With ωB97X-D3(BJ), we obtain for the Rh(CH2CHCH2)3 + Zn(C2H5)2 → Rh(CH2CHCH2)2(C2H5) + Zn(CH2CHCH2)(C2H5) ligand-exchange transition state in the gas phase (singlet PES) a breaking Rh–C bond length of 2.14 angstrom, a Mayer bond order (MBO) of the Rh–C bond being broken of 1.66, a breaking Zn–C bond length of 2.25 angstrom, a Mayer bond order (MBO) of the Zn–C bond being broken of 0.37, a Rh···C separation in the nascent bond of 2.38 angstrom and a Mayer bond order of the forming Rh-C bond of 0.49.